Li3Ag3PAs (P3m1, no. 156)
functional: MACE-MPA-0 (machine-learned potential)
incompressibility: 55 GPa

MnCoNi6 (P4/mmm, no. 123)
functional: PET-OMat-S (machine-learned potential)
incompressibility: 181 GPa